GGA-PBEsol predicts that zirconium substituting for lanthanum in HfLa₂O₅ (Cmcm, no. 63) (1 out of 8) has an energy of substitution of 1.6 eV.

r²SCAN gives Sr₄Ba₃ (I4/mmm, no. 139) an a-axis length of 5.008 Å, a c lattice constant of 33.41 Å, a mass density of 3.022 g/cm^3, an average nearest-neighbor distance ⟨dNN⟩ of 4.242 Å and a shortest nearest-neighbor distance of 4.210 Å.

r²SCAN predicts that a (100)-oriented film of CuIr₂Nb (~8 Å thick ({110} of the parent tetragonal lattice)) has a calculated energy gap of 0.0 eV.

BEEF-vdW gives GaCrSe₃ (P2₁/m, no. 11) a magnetic moment per atom of 0.6 Bohr magnetons per atom.

PET-MAD-S 1.6 (machine-learned potential) gives Mg substituting for In in PdAu2In (I-4m2) (1 in 8) an energy of substitution of -0.9 eV.

MS0 gives the (11-20) surface of VWAl (P3m1) (4.3 Å film) a calculated energy gap of 0.0 eV.

r²SCAN+rVV10 predicts that ZnAg₂La₆ (P-3m1, no. 164) has an electronic density of states near the Fermi level (within about 0.2 eV) of 1.069 states/eV per atom.

PET-OMat-S (machine-learned potential) predicts that ZrHf₃Li₂N₆ (Cm, no. 8) has an E_f of -1.6 eV atom⁻¹.

rVV10 gives a neutral fluorine-site vacancy (site 4 of 4) in Ge₂OF₄ (Cc, no. 9) (28-atom simulation cell) (remark: doubtful: the result may have an error that comes from the set-up or the analysis) a largest single-site spin moment (m_max) of 0.076 μ_B.

rVV10 predicts that an ultrathin sheet of MnSeTe (P3m1, no. 156) (2 monolayers) has a cleavage energy of 0.5 J/m².

r²SCAN predicts that BaSrPt4GeSb3 (I212121) has a mass density of 10.44 g/cm^3, an average nearest-neighbor distance ⟨dNN⟩ of 2.826 Å, an a-axis length of 6.605 Å, a unit-cell edge length b of 6.612 Å, a c lattice constant of 21.03 Å and an average nearest-neighbor distance around Ba (CN = 18) of 3.590 Å.

SevenNet-l3i5 (machine-learned potential) gives Sr₂Sb₂Te (I4/mmm, no. 139) a volume of 35 Å^3/atom.

r²SCAN predicts that a (100)-oriented Sc₂Te surface (C2/m, no. 12) (t_film = 7.5 Å) has an electronic density of states near the Fermi level (within about 0.2 eV) of 1.103 states/eV per atom.

r²SCAN+D3(BJ) gives a neutral Ta vacancy in ScTaO4 (P2/m) (24-atom cell) (remark: doubtful: the cell, or its vacuum, may be too small for this result) a cell spin magnetic moment of 3 μ_B and a largest single-site spin moment (m_max) of 0.637 μ_B.

PET-OMAD-S (machine-learned potential) predicts that AlRhCa₂ (R3m, no. 160) has a modulus of rigidity (Hill average) of 12.04 GPa, a VRH Young's modulus of 32.05 GPa, a C11 of 68.24 GPa, a C12 of 44.37 GPa, a C13 of 13.68 GPa and a C33 of 35.61 GPa.

BEEF-vdW predicts that a (100)-oriented MnV₂Ti surface (Immm, no. 71) (t_film = 8.8 Å) (remark: doubtful: it includes the strain energy of another functional's geometry) has an E_surf of 2.6 J/m².